[r²SCAN] Ba2IrTaO6 [Fm-3m], at 300 K: heat-carrier mean free path (median) = 28 nm, median phonon group velocity (heat-carrying modes) = 2.8 km/s, median τ_ph (heat carriers) = 10 ps
[r²SCAN] WAl5 [P6322], at 600 K: heat-carrier mean free path (median) = 17 nm, median phonon group velocity (heat-carrying modes) = 3.7 km/s, median τ_ph (heat carriers) = 4.5 ps
[r²SCAN] Nb5N6 [No. 193], at 300 K: heat-carrier mean free path (median) = 39 nm, median phonon group velocity (heat-carrying modes) = 3.4 km/s, median τ_ph (heat carriers) = 13 ps
[r²SCAN+rVV10] ordered In0.5Al0.5Sb [No. 160], at 600 K: heat-carrier mean free path (median) = 53 nm, median phonon group velocity (heat-carrying modes) = 2.0 km/s, median τ_ph (heat carriers) = 30 ps